Simulation summary

Within PBE, cubic PrMg₂ intermetallic [Fd3̄m] (remark: 4f moments left out) is found to have a magnetization M of 0.00 Bohr magnetons per atom.
RbSr4Ge5 [Cmcm] was studied in PBE, where its magnetization M equals 0.00 Bohr magnetons per atom.
Within r2SCAN+rVV10, trigonal Mn₂TeI₂ [P3̄m1] is found to have a magnetization M of 0.00 Bohr magnetons per atom.
trigonal hafnium lead sulfide Hf₂Pb₂S [P3̄m1] was studied in r2SCAN, where its magnetization M equals 0.00 Bohr magnetons per atom.
monoclinic Cu₃I₂Cl [C2/m] was studied in r2SCAN, where its magnetization M equals 0.00 Bohr magnetons per atom.
rhombohedral yttrium oxide bromide [R3̄m] was studied in r2SCAN, where its magnetization M equals 0.00 Bohr magnetons per atom.
rhombohedral cobalt aluminum oxide CoAl₃O₆ [R3] was studied in r2SCAN, where its magnetization M equals 0.00 Bohr magnetons per atom.
Tl2Cu2SiO4 [C2/c] was studied in r2SCAN+rVV10, where its magnetization M equals 0.00 Bohr magnetons per atom.
Within PBEsol, orthorhombic yttrium osmium boride YOs₂B₂ [Fddd] is found to have a magnetization M of 0.00 Bohr magnetons per atom.
Within r2SCAN+rVV10, NaN3 [Cmce] is found to have a magnetization M of 0.00 Bohr magnetons per atom.
Within r2SCAN, monoclinic calcium zinc oxide Ca₅ZnO₆ [C2/m] is found to have a magnetization M of 0.00 Bohr magnetons per atom.
Within r2SCAN+rVV10, trigonal hafnium lead carbide Hf₉Pb₄C₆ [P3̄m1] is found to have a magnetization M of 0.00 Bohr magnetons per atom.
Within PBEsol, monoclinic sodium lanthanum disulfide [P2/m] is found to have a magnetization M of 0.00 Bohr magnetons per atom.
La2Ru2Al [Cmce] was studied in r2SCAN, where its magnetization M equals 0.00 Bohr magnetons per atom.
Within r2SCAN, FeSi-type rhenium monosilicide is found to have a magnetization M of 0.00 Bohr magnetons per atom.
tetragonal UIn₃ intermetallic [I4/mmm] was studied in r2SCAN, where its magnetization M equals 0.00 Bohr magnetons per atom.
Within r2SCAN+rVV10, tetragonal La₂Sb₃Te [P4̄m2] is found to have a magnetization M of 0.00 Bohr magnetons per atom.
Within r2SCAN, hexagonal Th₃CuAl₅ intermetallic [P6̄2m] is found to have a magnetization M of 0.00 Bohr magnetons per atom.
Within HSE06+D3, monoclinic In₂AlAsSe₃ [Cm] is found to have a magnetization M of 0.00 Bohr magnetons per atom.
MnP-type PdGe [Pnma] was studied in r2SCAN, where its magnetization M equals 0.00 Bohr magnetons per atom.
tetragonal cesium barium niobium oxide CsBa₂NbO₅ [I4/mcm] was studied in r2SCAN, where its magnetization M equals 0.00 Bohr magnetons per atom.
Within r2SCAN, tetragonal ThGeTe [P4/nmm] is found to have a magnetization M of 0.00 Bohr magnetons per atom.
Within r2SCAN, WFeP [Pnma] (remark: the magnetic order is undecided) is found to have a magnetization M of 0.00 Bohr magnetons per atom.
Within r2SCAN+rVV10, orthorhombic NbOBr₂F [Cmcm] is found to have a magnetization M of 0.00 Bohr magnetons per atom.
Within r2SCAN+rVV10, hexagonal scandium aluminum nitride ScAlN₂ [P6₃mc] is found to have a magnetization M of 0.00 Bohr magnetons per atom.
orthorhombic SmPdAu₂ intermetallic [Pmmn] was studied in r2SCAN (remark: 4f moments left out), where its magnetization M equals 0.00 Bohr magnetons per atom.
Within r2SCAN, monoclinic lithium zinc aluminum fluoride LiZnAlF₆ [P2] is found to have a magnetization M of 0.00 Bohr magnetons per atom.
Within r2SCAN+rVV10, LiRu2Al3 [P4/mmm] is found to have a magnetization M of 0.00 Bohr magnetons per atom.
Within r2SCAN, triclinic copper molybdenum sulfide CuMo₃S₄ [P1̄] is found to have a magnetization M of 0.00 Bohr magnetons per atom.
orthorhombic Cs₂Al₂Si₃O₁₀ [Fdd2] was studied in r2SCAN, where its magnetization M equals 0.00 Bohr magnetons per atom.
Within r2SCAN+rVV10, AlN [Fm-3m] is found to have a magnetization M of 0.00 Bohr magnetons per atom.
Within r2SCAN, triclinic dimagnesium diborate [P1̄] is found to have a magnetization M of 0.00 Bohr magnetons per atom.